DFT results

With MGGAC, we obtain for ZrOsIrAl [F-43m, #216] (remark: doubtful) an electron effective mass of 0.46 m₀.
With r²SCAN, we obtain for Li2RuZnC6N6 [Fm-3m] an electron effective mass of 0.82 m₀.
Calculations on LiK2Rb2F5 [C2/m] with r²SCAN yield an electron effective mass of 0.56 m₀.
With vdW-DF-cx, we obtain for LiBa2AgP2 [P-6m2] an electron effective mass of 0.38 m₀.
Calculations on ScGaAlN3 [P-3m1, #164] with MS0 yield an electron effective mass of 0.41 m₀.
Calculations on BaHCl2 [P2/m, #10] with N12 yield an electron effective mass of 0.71 m₀.
Calculations on AgMgSbO4 [I-4, #82] with GGA-PBEsol yield an electron effective mass of 0.36 m₀.
With r2SCAN+D3(BJ), we obtain for ScHOSe [P21/m] an electron effective mass of 1.25 m₀.
With MS2, we obtain for ScIn2N3 [P-3m1] an electron effective mass of 0.15 m₀.
Calculations on Fr2MoCuI6 [Fm-3m] with r²SCAN (remark: not the ground state) yield an electron effective mass of 0.29 m₀.
Calculations on Al3InSi2O10 [Pnn2, #34] with r²SCAN yield an electron effective mass of 0.42 m₀.
With GGA-PBEsol, we obtain for PbBi2HfO6 [R3, #146] an electron effective mass of 0.88 m₀.
With GGA-PBEsol, we obtain for Al2Si2AsP [Cm, #8] (remark: doubtful) an electron effective mass of 0.33 m₀.
Calculations on Ga2AlP2As [Imm2] with r²SCAN (remark: doubtful) yield an electron effective mass of 0.37 m₀.
With GGA-PBEsol, we obtain for Ba2ScTaO6 [P4/mmm] an electron effective mass of 0.58 m₀.
With vdW-DF3-opt2, we obtain for KNa2VO4 [I-42m, #121] an electron effective mass of 2.23 m₀.